1. surface-bound cyclo-C(CH3)(SiCl)CHCHCHCH on Si-terminated, (210)-oriented HfSi (unit cell with b < c < a): r2SCAN+rVV10//rev-vdW-DF2 (remark: the same calculation in rev-vdW-DF2 missed its lab check; some starts fell apart, so it may be short-lived) formation energy w.r.t. CH4(g) + SiH4(g) + HCl(g) + H2(g) 4.71 eV